{"formula": "an isolated pair of neutral Re and Tl atoms", "case": "lowest electronic state found, relative to the separate atoms", "xc": "scalar-relativistic CCSD(T)", "remark": "not checked against measurements; lacks spin-orbit coupling, which matters here", "interaction energy (1.2 Å apart) [eV]": 145.8, "interaction energy (1.3 Å apart) [eV]": 96.91, "interaction energy (1.4 Å apart) [eV]": 65.20, "interaction energy (1.5 Å apart) [eV]": 43.85, "interaction energy (1.6 Å apart) [eV]": 29.29, "interaction energy (1.8 Å apart) [eV]": 12.63}